First-principles data

When niobium substituting for titanium in 1T-TiSe₂ (-3.6% biaxial strain in the (0001) plane, 1/9 doping) is calculated with GFN1-xTB (tight binding) (remark: doubtful: it relaxed to a cell whose proportions differ from the given one's by over 8%), the density of states N(E) averaged over approximately EF ± 0.4 eV is 0.854 states/eV per atom. We ran r2SCAN meta-GGA on diamond cubic Si(111) surface (space group Fd-3m, No. 227) (15.7 Å thick hydrogen-passivated film) and found that its ionisation energy is 4.87 eV.